First-principles data

Compound	Space group	Case	Theory	Remark	Result
β-Ga₂O₃	-	defect pair of the gallium self-interstitial and oxygen-site nitrogen	HSE06 hybrid DFT	N_O–Ga_i(+4) may not be converged	binding energy for Fermi level at the host's own trapped hole's level (energy released on pairing) -3.04 eV
Ca₅Bi₃F	I4/mcm	self-trapped hole (STH)	r2SCAN+rVV10	no self-trapped carrier was found	stabilisation energy of the self-trapped state 0.00 eV